Within r2SCAN, DyNiGa2 in Cmcm, orthorhombic is found to have a real part of the relative permittivity at 633 nm of -6.3 and a dielectric loss factor ε″ at 633 nm wavelength of 23. ScAuAl in P-62m, hexagonal was studied in r2SCAN, where its real part of the relative permittivity at 633 nm equals -1.2 and its dielectric loss factor ε″ at 633 nm wavelength equals 19. La2TiIr3P4 in P-4m2 was studied in r2SCAN, where its real part of the relative permittivity at 633 nm equals 7.3 and its dielectric loss factor ε″ at 633 nm wavelength equals 13. Within r2SCAN, HfTiCuZn in F-43m, cubic is found to have a real part of the relative permittivity at 633 nm of -0.86 and a dielectric loss factor ε″ at 633 nm wavelength of 14. SrCaAl2 in Cmcm, orthorhombic was studied in r2SCAN, where its real part of the relative permittivity at 633 nm equals -9.1 and its dielectric loss factor ε″ at 633 nm wavelength equals 17. Within r2SCAN, Ca8Cu2Al in C2/m is found to have a real part of the relative permittivity at 633 nm of -8.5 and a dielectric loss factor ε″ at 633 nm wavelength of 9.6. Sr2CaLaSe4 in P2/m was studied in r2SCAN+rVV10, where its real part of the relative permittivity at 633 nm equals 2.8 and its dielectric loss factor ε″ at 633 nm wavelength equals 0.65. Within r2SCAN, FeNiAu in Imm2, orthorhombic is found to have a real part of the relative permittivity at 633 nm of -9.8 and a dielectric loss factor ε″ at 633 nm wavelength of 26.